Calculated properties

Calculations on randomly distributed F_Ir substitutional defects in Ir (iridium) in Fm3̄m (concentration of 5.8 per 100 host sites) with LDA on PBEsol geometries (remark: many defects may have changed form on relaxing) yield a density of states at the Fermi level of 0.92 states/(eV atom). With r2SCAN meta-GGA, we obtain for a free-standing [100] nanowire (d = 2.03 nm) of TiSi₂ (titanium disilicide) in Fddd (a < b < c setting, 111 atoms per wire unit cell, composition Ti₃₇Si₇₄) a density of states at the Fermi level of 0.460 states/(eV atom). With DFT (PBEsol), we obtain for O atoms randomly occupying interstitial sites in Ni₃Al (trinickel aluminide) in Pm3̄m (5.8 defects per 100 lattice sites, initialized ferromagnetically) (remark: any ferromagnetism of this host is weak, and may not be real) a density of states at the Fermi level of 0.96 states/(eV atom). With r2SCAN meta-GGA, we obtain for an isolated 0.44 nm thick (101) slab of Al₃Zr (zirconium trialuminide) in I4/mmm (D0_23, 9 layers, both faces aluminum-terminated, cutting plane 0.49 Å above the next aluminum layer) (remark: the relaxation wasn't fully converged; magnetic here, unlike the bulk, perhaps spuriously; functionals differ widely on its moments) a density of states at the Fermi level of 0.614 states/(eV atom).